* orthorhombic HfSnS4 (space group Imma): DFT-PBE (remark: doubtful) orientationally averaged effective hole mass (harmonic average) 0.463 m0
* trigonal ordered K2.5Na0.5Sb (space group P3m1): DFT-PBEsol (remark: doubtful) orientationally averaged effective hole mass (harmonic average) 1.291 m0
* monoclinic ScGaY2N4 (space group Pm): DFT-PBEsol orientationally averaged effective hole mass (harmonic average) 1.040 m0, Hill shear modulus 39.67 GPa, VRH Young's modulus 107.5 GPa, maximum zone-centre vibrational frequency of the computational cell 649.0 cm-1, VRH Poisson's ratio 0.355, polycrystalline longitudinal sound velocity 6.047 km s⁻¹
* GaAl3O6 (space group Cm): DFT-PBE orientationally averaged effective hole mass (harmonic average) 4.279 m0
* Al5InPAs5 (space group Pm): WC orientationally averaged effective hole mass (harmonic average) 0.231 m0
* triclinic Cd3Br4Cl2 (space group P-1): r2SCAN+D3(BJ) (remark: doubtful) orientationally averaged effective hole mass (harmonic average) 1.220 m0
* monoclinic InAlAsP (space group Cm): DFT-PBEsol orientationally averaged effective hole mass (harmonic average) 0.229 m0, alloy formation enthalpy from the Cm parent compounds InAlAs2 and InAlP2 3.686 meV/atom
* ZnSn3O4 (space group I4mm): r2SCAN+D3(BJ)-ATM orientationally averaged effective hole mass (harmonic average) 1.010 m0
* MgCd4ZnSe5S (space group Pm): DFT (LDA) orientationally averaged effective hole mass (harmonic average) 0.221 m0, alloy formation enthalpy from the Pm parent compounds MgCd4ZnSe6 and MgCd4ZnS6 8.436 meV/atom
* Sc2TiSiO7 (space group Cm): DFT-PBEsol (remark: doubtful) orientationally averaged effective hole mass (harmonic average) 4.624 m0
* monoclinic gallium telluride: PBE+D3(BJ) orientationally averaged effective hole mass (harmonic average) 0.243 m0; vs experiment: hole mass 1.34 m_e (monoclinic)
* monoclinic ordered Ge1.5Sn1.5N4 (space group Pm): PBEsol+D3 (remark: doubtful) orientationally averaged effective hole mass (harmonic average) 0.985 m0